Computed values

According to transition-state theory on HSE06-D3(BJ)//r2SCAN+rVV10, the reaction Mo(CO)6 → Mo(CO)5* + CO at a full inhibitor layer of benzotriazole (bound by benzotriazole + NH2* → C6H4N3* + NH3; 3.4 per nm²) on a-Si3N4 slab terminated by NH2 (4.3 nm⁻²) and NH (4.3 nm⁻²) (lateral cell area 1.16 nm², under 10 Pa of gas) (remark: not checked against measurements; a higher saddle may lie on the way; from a constrained structure, not a true saddle; its edge-sharing tetrahedra may be unusually reactive; one patch of a glass that a learned potential made; the constraint may raise the top; the slab has a lower form; with estimated vibrations) has a log10 of the net rate per site in s⁻¹, ignoring competing reactions (150 °C) of -35.1, a log10 of the net rate per site in s⁻¹, ignoring competing reactions (250 °C) of -28.5 and a log10 of the net rate per site in s⁻¹, ignoring competing reactions (350 °C) of -23.9.